At the optB86b-vdW on r2SCAN geometries level, dissolved Si in Nb4N3 in I4/mmm (rich limits set by the pure elements or spontaneous vacancies, ignoring other compounds) (remark: the same calculation in r2SCAN missed its lab check) shows an equilibrium activation energy for diffusion by the Nb vacancy mechanism, relative to its most stable site (Nb-rich limit) of 5.43 eV and an activation energy for Nb-vacancy-mediated diffusion at equilibrium under N-rich conditions, referenced to the most stable site of 3.20 eV.
At the DFT (r2SCAN) level, Ca dissolved in diniobium nitride (Nb2N) in P-31m (element-rich limits at μi = μi(pure element) or where a vacancy formation energy reaches zero, other compounds neglected) (remark: this method missed its lab check) shows an equilibrium activation energy for diffusion by the Nb vacancy mechanism, relative to its most stable site (Nb-rich limit) of 6.16 eV and an activation energy for Nb-vacancy-mediated diffusion at equilibrium under N-rich conditions, referenced to the most stable site of 4.59 eV.
According to RPBE on r2SCAN geometries, Ti dissolved in niobium disilicide (NbSi2) in P6_222 (element-rich limits at μi = μi(pure element) or where a vacancy formation energy reaches zero, other compounds neglected) (remark: the same calculation in r2SCAN missed its lab check; this route is in doubt) has an equilibrium activation energy for diffusion by the Nb vacancy mechanism, relative to its most stable site (Nb-rich limit) of 8.06 eV and an activation energy for Nb-vacancy-mediated diffusion at equilibrium under Si-rich conditions, referenced to the most stable site of 6.48 eV.